Simulation summary

Formula  Symmetry  Theory  Remark  E_f [eV/atom]
Hf4PtCd  No. 12  GGA-PBEsol  doubtful: it includes the strain energy of another functional's geometry  -0.4